Calculated properties

Within PET-MAD-S 1.6 (machine-learned potential), Ta2VMo3 (P4/mmm) is found to have a mean atomic volume of 16.1 Å3/atom. Substitutional Pb on the Si site (Pb_Si) in ScPd5Si (No. 123) (1 in every 4 substituted) was studied in HSE, where its energy of substitution equals 2.58 eV.